Computed values

Ge7Si3 (R3m), neutral Si vacancy (site 3 of 3), 30-atom cell, Ge-rich by GGA-PBE (remark: doubtful: it includes the strain energy of another functional's geometry) → formation enthalpy 2.23 eV
Ca2VTaO6 (P4/mmm) by r2SCAN meta-GGA (remark: doubtful: it includes the strain energy of another functional's geometry) → formation energy per atom -3.12 eV/atom
scheelite-type CaZnF<sub>4</sub>, neutral vacant zinc site (VZn), 24 atoms per supercell by GGA-PBE → calculated widest band gap in the vicinity of the Fermi level 5.778 eV, calculated energy gap between occupied and unoccupied states 0.027 eV
Pt2Mo-type VNi2 (Immm), (010) surface, 8.8 Å film by MEAM (force field) → surface energy σ 2.54 J/m²
GaAl<sub>2</sub>Sb<sub>2</sub>As (Cm, monoclinic), germanium dopant on an aluminum site (GeAl), 1/10 substitution by PET-OMat-S (machine-learned potential) → substitutional energy 0.84 eV
C49 ZrSi<sub>2</sub>(001) surface, t<sub>film</sub> = 9.1 Å by GGA-PBE (remark: doubtful) → electronic density of states near the Fermi level (within about 0.2 eV) 0.327 states/eV per atom
In<sub>2</sub>GaP<sub>3</sub> (P3m1, trigonal), neutral phosphorus interstitial (P<sub>i</sub>), 24 atoms per supercell by B3LYP → calculated energy gap between occupied and unoccupied states 0.000 eV
NbPt2Si3 (Pmc21), Hf substituting for Nb, 1 in 4 by SevenNet-l3i5 (machine-learned potential) → substitutional energy -0.37 eV